Computed values

WO3 (Pm-3m), -0.8% uniaxial strain along [001] / LDA / calculated minimum direct band gap: 1.611 eV; vs measured: unstrained WO3 (P21/c): smallest direct gap = 3.5 eV (direct optical gap, photoelectrochemical)
Sn<sub>3</sub>S<sub>5</sub>Se (P3m1) / PET-OMat-S+D3(BJ) (machine-learned potential) / average volume per atom: 23.2 Å^3/atom
vanadium tin sulfide (VSn<sub>2</sub>S<sub>6</sub>), nanosheet, biaxially strained in plane by +1% / SevenNet-l3i5 (machine-learned potential) / energy difference ΔE with respect to the unstrained lattice: 1.820 meV/atom / average in-plane stress (tensile positive): 0.758 N/m
Sr2SnRuO6 (I4/m, No. 87) / LAK (remark: doubtful: it includes the strain energy of another functional's geometry) / formation enthalpy: -2.33 eV per atom